Calculated properties

low-density amorphous structure of InGaZnO4 at 5.53 grams per cubic centimetre, O atom (bonded to 1 In and 3 Zn; 3.40 Å from the defect) at an O vacancy (charge 0; the missing O was bonded to 2 In and 1 Zn; nearest metals In at 1.6 Å, In at 1.9 Å, Zn at 3.4 Å, Zn at 3.4 Å and Zn at 3.5 Å) / HSE06 on r2SCAN geometries (remark: such values missed their lab check; a learned potential made the glass) / nuclear quadrupole coupling constant C_Q of ¹⁷O 3.17 MHz